First-principles data

[r²SCAN0] lead germanate (P3, No. 143): E_f = -1.55 eV atom⁻¹